Calculated properties

When Ca2Mg2AgAu3Zn2 in C2, monoclinic is calculated with r2SCAN, the mean Ca-site bond distance (CN = 8) is 3.161 Å.